Calculated properties

* AlGaMg (space group I4mm, #107): MS-B86bl density of states within about 0.2 eV of the Fermi level 0.382 states/eV per atom, mean Fermi velocity 11.70 10⁵ m/s
* Ga3AlP4 (space group Pmm2): DFT (r2SCAN) density 3.675 g/cm³, mean distance to the nearest neighbour 2.362 Å, lattice constant a 3.861 Å, lattice constant b 7.721 Å, lattice constant c 5.458 Å, mean distance from P to its 4 nearest neighbours 2.364 Å
* RbGaF4 (space group P4/mmm): DFT (PBEsol) shear modulus (Hill average) 18.05 GPa, Young's modulus (Hill average) 49.18 GPa, elastic constant C11 178.8 GPa, elastic constant C12 15.48 GPa, elastic constant C13 21.09 GPa
* In5CoLa (space group P4/mmm, #123): DFT (PBEsol) volume 22.7 Å³ per atom
* Mn4Al4SiGe3 (space group I4mm): DFT-LDA calculated band gap 0.00 eV
* MgCd2ZnSe4 (space group R3m): DFT-LDA hole mass (harmonic mean over directions) 0.201 m_e
* BiZnTi (space group I4/mmm, #139), [110]–[001] shear strain: +1.8%: PET-OMat-S (machine-learned potential) energy relative to the unstrained cell 0.475 meV/atom, shear stress 0.484 GPa
* Ga5P2As2Sb (space group Imm2): B3LYP calculated band gap 1.53 eV
* TaK3O8 (space group I-42m, #121): WC volume 14.8 Å³ per atom
* Sr4ZrPb3O12 (space group P-1), +1.6% biaxial strain in the (010) plane: DFT (r2SCAN) lowest optical phonon at the zone centre (negative if imaginary) 71.69 cm⁻¹, mean electronic relative permittivity 5.157, long-wavelength refractive index (mean over directions) 2.271
* Cd3AsBr3 (space group Pm): DFT (PBEsol) calculated band gap 0.69 eV
* OsSi4P4 (space group P1, #1): r2SCAN+rVV10+SOC calculated band gap 1.47 eV
* CoSb2 (space group I4/mcm, #140): HISS density of states within about 0.2 eV of the Fermi level 0.628 states/eV per atom
* Cd2Sn2As2BiSb (space group C2, #5), -1.2% [100] uniaxial strain: hybrid DFT (HSE06) volume 32.0 Å³ per atom
* Cd4HgSe5 (space group R3m), at 8 GPa: DFT (PBEsol) (remark: without LO-TO splitting) highest zone-center phonon 227 cm⁻¹
* Sn4Cu (space group Ccce, #68): DFT (PBEsol) volume 23.3 Å³ per atom